Simulation summary

compound	system	method	remark	¹⁷O C_Q [MHz]
reduced-density amorphous InGaZnO4 (ρ = 5.24 g cm⁻³)	O atom (bonded to 1 In, 1 Ga and 1 Zn; 3.04 Å from the defect) at an O vacancy (charge +2; the missing O was bonded to 1 In, 1 Ga and 1 Zn; nearest metals In at 2.2 Å, Zn at 2.2 Å, Ga at 2.8 Å, Zn at 3.1 Å and In at 3.5 Å)	LAK on r²SCAN geometries	such values missed their lab check; a learned potential made the glass; includes a lasting rearrangement of the glass	4.82